Simulation summary

With r²SCAN+rVV10, we obtain for Y8AgGe3Te4 (space group No. 166) a formation enthalpy of -1.27 eV per atom. With r²SCAN+U, we obtain for LiTlMoF6 (lithium thallium molybdenum fluoride) (space group No. 5) a formation enthalpy of -2.70 eV per atom.